DFT results

r²SCAN+rVV10 predicts that Pnma YCuS2(100) on R-3m KLaS2(10-14) has an ideal work of separation of 0.441 J m-2, a closest atomic contact across the interface of 2.70 Å and an interface dipole of 1.05 eV.
r²SCAN+rVV10 gives a film of Ge2As2Te5(0001) on InSe(0001) [P6_3/mmc] an ideal work of separation of 0.295 J m-2, a closest atomic contact across the interface of 3.91 Å and an interface dipole of -0.148 eV.
r²SCAN+rVV10 predicts that Sb(0001) on SrHfO3(001) (orthorhombic perovskite structure) (remark: this method failed a lab check: a work of adhesion's change between two substrates) has an ideal work of separation of 0.460 J m-2 and a work of adhesion (lesser of the work of separation and twice the metal surface energy) of 0.456 J m-2.
r²SCAN+rVV10 predicts that a film of Hf(0001) on PtGe2(110) has an ideal work of separation of 3.32 J m-2, a closest atomic contact across the interface of 2.63 Å and a work function of Hf minus that of PtGe2 of 0.106 eV.
r²SCAN+rVV10 gives a film of cubic PbTiO3(100) on AlAs(100) an ideal work of separation of 1.80 J m-2, a closest atomic contact across the interface of 1.82 Å and an interface dipole of -1.56 eV.
r²SCAN+rVV10 gives Cmcm ZrTe5(010) on P63/mmc Mg(10-10) an ideal work of separation of 0.798 J m-2, a closest atomic contact across the interface of 2.68 Å and a work function of ZrTe5 minus that of Mg of 0.926 eV.
r²SCAN+rVV10 gives I-42d AgInSe2(110) on P63/mmc MoSe2(0001) an ideal work of separation of 0.232 J m-2, a closest atomic contact across the interface of 3.26 Å and an interface dipole of 0.0300 eV.
r²SCAN+rVV10 predicts that P63mc ZnO(0001)A on Pbam Ca2SnO4(010) has an ideal work of separation of 2.03 J m-2, a closest atomic contact across the interface of 1.91 Å and an interface dipole of 0.462 eV.
r²SCAN+rVV10 gives P63/mmc Ta4AlC3(0001) on P63/mmc Ru(10-11), fit 3 an ideal work of separation of 5.87 J m-2, a closest atomic contact across the interface of 2.44 Å and a work function of Ta4AlC3 minus that of Ru of -0.133 eV.
r²SCAN+rVV10 predicts that a film of LaTe(100) on Pd3B(001) has an ideal work of separation of 2.11 J m-2, a closest atomic contact across the interface of 2.64 Å and a work function of LaTe minus that of Pd3B of -2.16 eV.
r²SCAN+rVV10 gives a film of SnF4(001) on orthorhombic CsPbBr3(010) an ideal work of separation of 0.269 J m-2, a closest atomic contact across the interface of 3.28 Å and an interface dipole of 2.21 eV.
r²SCAN+rVV10 gives a film of LiNbO2(0001) on InGaO3(0001) an ideal work of separation of 1.13 J m-2, a closest atomic contact across the interface of 1.87 Å and an interface dipole of -1.98 eV.
r²SCAN+rVV10 predicts that a film of AgYTe2(101) on InP(111)A, lattice match 3 has an ideal work of separation of 1.01 J m-2, a closest atomic contact across the interface of 2.48 Å and an interface dipole of 0.222 eV.
r²SCAN+rVV10 predicts that a film of NiGe(001) on CoAsS(010) (remark: this method failed a lab check: work of separation) has an ideal work of separation of 1.46 J m-2.
r²SCAN+rVV10 gives a film of Pd(111) on GaPO4(10-10), lattice match 2 (remark: this method failed a lab check: work of separation) an ideal work of separation of 0.620 J m-2.
r²SCAN+rVV10 gives a film of CoSi(100) on hexagonal CdS(11-20) (remark: this method failed a lab check: work of separation) an ideal work of separation of 1.09 J m-2.
r²SCAN+rVV10 predicts that a film of Na(110) on Si2N2O(010), lattice match 3 (remark: this method failed a lab check: work of separation) has an ideal work of separation of 1.51 J m-2.
r²SCAN+rVV10 predicts that a film of KO(110) on SnO2(100) has an ideal work of separation of 1.04 J m-2, a closest atomic contact across the interface of 2.15 Å and an interface dipole of -4.31 eV.
r²SCAN+rVV10 gives Fm-3m Ag(111) on R-3c AlF3(10-11), fit 3 (remark: this method failed a lab check: work of separation) an ideal work of separation of 0.257 J m-2.
r²SCAN+rVV10 gives Pa-3 RuS2(100) on Fd-3m Ge(100) an ideal work of separation of 1.52 J m-2, a closest atomic contact across the interface of 2.47 Å and an interface dipole of 0.378 eV.
r²SCAN+rVV10 predicts that Pa-3 CuS2(100) on Pm-3m BaZrO3(100) (remark: this method failed a lab check: work of separation) has an ideal work of separation of 0.690 J m-2.
r²SCAN+rVV10 predicts that I41/amd Sn(101) on P21/c Ag2SiS3(10-1) (remark: this method failed a lab check: work of separation) has an ideal work of separation of 0.447 J m-2.
r²SCAN+rVV10 gives TiN(001) on V2C(111) (ζ-Fe2N structure) an ideal work of separation of 2.93 J m-2, a work of adhesion (lesser of the work of separation and twice the metal surface energy) of 2.93 J m-2, a contact angle of 50.1 deg and an interface spacing of 1.65 Å.
r²SCAN+rVV10 gives a film of PrAlO3(11-20) on RbHoO2(10-14) an ideal work of separation of 0.872 J m-2, a closest atomic contact across the interface of 2.33 Å and an interface dipole of 2.25 eV.